Calculated properties

* an O vacancy in amorphous InGaZnO4 of low density (4.75 g/cm³), mean over sites: HSE (remark: a learned potential made the glass; probably too shallow; leaves out levels buried in the valence band, so may be too shallow) occupied defect-state KS energy minus CBM energy, charge 0 -1.66 eV